Zr₂PbBaO₆ (space group Cm), substitutional H impurity at the O site (site 4 of 4), 1 out of 18 by MACE-MPA-0+D3(BJ) (machine-learned potential) (remark: doubtful) -> substitution energy 4.24 eV